Q: What does DFT-r2SCAN give for Sc4NbS8 [R-3m, No. 166]?
A: The net spin moment is 0.00 μB per atom.

Task: estimate the r²SCAN+rVV10 result for SnS2 (tin disulfide) [I-42d, No. 122] (without spin polarization).
Answer: ρ_calc 3.75 g/cm^3 and cohesive energy 3.62 eV/atom
Experimentally, SnS2 (P-3m1) has a cohesive energy of 3.49 eV per atom (heats of formation). Experimentally, SnS2 (α) has a density of 4.5 g/cm³.